Computed values

Task: estimate the DFT-HSE06 result for a near-interface H interstitial at HfO2 on GaN(0001) (1.2 Å into the GaN from interface 1, the Ga face, (0001), of GaN against HfO2, bonded to 1 N at charge +1, bonded to 1 Ga + 1 Hf at charge -1) (remark: one site in one model; a metastable level; includes a wider rearrangement of the stack; the H stays a proton, with its electrons on the stack's own atoms; this method missed its lab check).
Answer: E(+1/0) − E_V, with E_V of GaN 2.78 eV, E_CBM(GaN) − ε(+1/0) 0.43 eV, defect level (+1/0) above E_V of a-HfO2 3.84 eV and E_c − E(+1/0), amorphous HfO2 1.72 eV

Q: What does RPBE//rev-vdW-DF2 give for the N2H4 adsorbate on Ir(111) precovered with acetylacetonate (acac) at an areal density of 1.9 nm⁻² (1.61 nm² cell, acac: acetylacetonate) (remark: the same calculation in rev-vdW-DF2 missed its lab check on clean surfaces)?
A: The adsorption energy E_ads (negative = bound) is -0.76 eV.

Q: What does PBEsol at r²SCAN's lattice give for a silicon-on-carbon antisite defect next to vanadium replacing silicon in 4H-CSi (4H, q = 0, Cs (nearly C_3v))?
A: The interatomic distance d_Si–Si from the defect Si, averaged over 3 adjacent Si atoms is 2.198 Å.

Task: estimate the DFT-r2SCAN result for hydrogen interstitial (H_i) in amorphous Ga-Sn oxide with Ga:Sn = 1:1 (H attached to Sn at a distance of 1.72 Å, q = -1, no O closer to H than the one at 2.50 Å) (remark: a learned potential made the glass; this method's wavenumbers just missed their lab check).
Answer: highest harmonic wavenumber of H 1841 cm-1 and Bader charge of H -0.33 e